Simulation summary

According to HSE06, a (100) slab of SrGaAlSe4 in P4/nbm (3.8 Å film) has an ionization potential of 6.35 eV.